Computed values

Task: estimate the DFT (r2SCAN) result for RhCo5Ni4 (#156) (under biaxial strain of -2.25% in the (0001) plane, other dimensions fixed).
Answer: net magnetic moment 1.21 μB/atom

Task: estimate the DFT (PBEsol) result for Ba2Cd2AsSbF2 (P4mm).
Answer: formation energy -1.86 eV/atom

Task: estimate the hybrid DFT (HSE06) result for HfSnO4 (#6) (remark: doubtful: the cells may differ in a second way, such as a distortion that only some of them made, so their differences needn't come from the stated change).
Answer: theoretical band gap 3.69 eV

Q: What does r2SCAN+D3(BJ) give for In4SSeTe4 (#8)?
A: The density is 6.126 g/cm³, the mean distance to the nearest neighbour is 2.748 Å, the lattice constant a is 19.78 Å, the lattice constant b is 4.094 Å, the lattice constant c is 7.277 Å and the β of the conventional cell is 96.10 °.

Q: What does DFT (PBEsol) give for Zr3Ti3N (#1) (under 3 GPa pressure)?
A: The volume is 17.0 Å³/atom.

Task: estimate the DFT (r2SCAN) result for H-type La2Si2O7 (P-1) (-0.75% uniaxial strain along [010]).
Answer: lowest optical phonon at the zone centre (negative if imaginary) 51.38 cm⁻¹, mean electronic relative permittivity 3.465 and long-wavelength refractive index (mean over directions) 1.861
Experiment gives unstrained La2Si2O7 (phase not stated) a refractive index of 1.752 (at 589 nm, least principal value).

Task: estimate the DD-RSH-CAM result for C6H8Cl4Hg2N2 (#2).
Answer: theoretical smallest direct gap 5.774 eV

Q: What does vdW-DF-cx give for Mn2NiMg3 (#123) (lattice fixed to that of Mn2NiAl3)?
A: The density of states within about 0.2 eV of the Fermi level is 0.583 states/eV per atom, the spin polarisation near the Fermi level is -37.94 % and the largest spin moment on one atom is 2.596 μB.

Q: What does DFT (r2SCAN) give for Li8SnPbO8 (#38)?
A: The volume is 10.6 Å³/atom.

Q: What does DFT (PBEsol) give for Ba3La3InO9 (#146)?
A: The mean electron effective mass is 0.47 m_e.

Q: What does DFT (LDA) give for CoOF (#92) (up-down-up-down spin configuration) (remark: doubtful)?
A: The energy relative to the parallel start is -26.90 meV per Co atom.

Q: What does hybrid DFT (HSE06) give for C14H26PdO6 (#2)?
A: The theoretical smallest direct gap is 4.082 eV.

Q: What does DFT (PBEsol) give for Eu4Sb2O (I4/mmm) (+1.6% biaxial strain in the (001) plane)?
A: The strain normal to the (001) plane is -0.897 %.

Q: What does DFT (r2SCAN) give for Cs2RbIrO6 (#225)?
A: The formation energy is -1.11 eV/atom.

Q: What does DFT (PBEsol) give for CrCo3 (#139) (biaxial ε_∥ = -1%, (001) plane) (remark: doubtful)?
A: The density of states within about 0.2 eV of the Fermi level is 1.256 states/eV per atom, the mean Fermi velocity is 2.455 10⁵ m/s, the spin polarisation near the Fermi level is -19.49 %, the largest spin moment on one atom is 0.923 μB, the energy relative to the unstrained cell is 2.641 meV/atom and the mean in-plane stress, positive in tension is -4.028 GPa.

Task: estimate the PET-OMat-S (machine-learned potential) result for Os3Pd4 (#12) (remark: without LO-TO splitting).
Answer: highest zone-center phonon frequency 222 cm-1

Task: estimate the PET-OMAD-S (machine-learned potential) result for BaMg2Au2 (I4/mmm) (+1.5% uniaxial strain along [001]).
Answer: energy relative to the unstrained cell 0.775 meV/atom and uniaxial stress, positive in tension 0.694 GPa

Q: What does PET-MAD-S 1.6 (machine-learned potential) give for SnZnSSe (#160)?
A: The lowest optical phonon at the zone centre (negative if imaginary) is 37.88 cm⁻¹.

Task: estimate the MACE-MPA-0+D3(BJ) (machine-learned potential) result for Cu2HgIn2Se5 (#8) (remark: without LO-TO splitting).
Answer: highest zone-center phonon frequency 220 cm-1

Q: What does hybrid DFT (HSE06) give for Ga7N2P5 (#119)?
A: The theoretical band gap is 1.24 eV.

Q: What does DFT (PBEsol) give for V3WFe2 (#123)?
A: The density is 9.882 g/cm³, the mean distance to the nearest neighbour is 2.521 Å, the lattice constant a is 2.949 Å, the lattice constant c is 8.663 Å and the mean distance from the V site to its 14 nearest neighbours is 2.705 Å.

Q: What does PET-MAD-S 1.6 (machine-learned potential) give for HfMoCN (R3m)?
A: The shear modulus (Hill average) is 120.0 GPa, the Young's modulus (Hill average) is 313.1 GPa, the elastic constant C11 is 421.5 GPa, the elastic constant C12 is 190.6 GPa, the elastic constant C13 is 191.9 GPa and the elastic constant C33 is 415.6 GPa.

Q: What does DFT (r2SCAN) give for SrCuS2 (Cmcm)?
A: The volume is 23.1 Å³/atom.

Task: estimate the DFT (r2SCAN) result for ordered Mg0.5Zn0.5O (#156).
Answer: theoretical band gap 2.31 eV
As measured, Mg0.5Zn0.5O (alloy) has a band gap of 4.5 eV (film).